compound; system; theory; remark; net growth per cycle (GPC) of Ir at 400 °C [atoms/nm²]
Ir thermal ALD on Ir(111) with Ir(acac)(CO)₂ as the precursor and N₂O as the co-reactant; doses: 10 Pa for 2 s then 100 Pa for 10 s, with 5 s purges, acac: acetylacetonate; a mean-field microkinetic model on rev-vdW-DF2 (worse than guessing on published processes); "this model missed its lab check; the model has no sink for the precursor's carbon, so any that stays limits growth; unlimited, CVD-like growth from an endless supply of gas, with solid C favoured; the outcome rests on a by-product's vapour pressure, which is very unsure"; 9.3